Simulation summary

Compound & Symmetry & Functional & ΔE vs. R3c order [meV/atom] \\
\hline
ZnPbO$_3$ & R$\bar{3}$, rhombohedral & r2SCAN & 27.82 \\